DFT results

According to LDA+U, MnNa2RbO4 (I-4, no. 82) has a maximum spin magnetic moment on a single atom of 1.826 μB.
At the r2SCAN level, SnZr2SrBa2O9 (P-3m1, no. 164) shows a volume of 14.4 A^3/atom.